Simulation summary

* GaScO3 (gallium scandium oxide) (Cm): SevenNet-0+D3(BJ) (machine-learned potential) formation energy from the elements -2.73 eV/atom